DFT results

DFT-r2SCAN predicts that NiAl (#221) (relaxed [100] tensile loading at a fixed hydrostatic pressure of 4 GPa, with the pressurized crystal as the stress and strain reference) has an interatomic distance for the most elongated Ni–Ni neighbor pair under 12.5% tensile strain of 3.195 Å, an interatomic distance for the most elongated Ni–Ni neighbor pair under 15% tensile strain of 3.266 Å, an interatomic distance for the most elongated Ni–Ni neighbor pair under 17.5% tensile strain of 3.337 Å, an interatomic distance for the most elongated Ni–Ni neighbor pair under 20% tensile strain of 3.408 Å, an interatomic distance for the most elongated Ni–Ni neighbor pair under 22.5% tensile strain of 3.479 Å and an interatomic distance for the most elongated Ni–Ni neighbor pair under 25% tensile strain of 3.550 Å.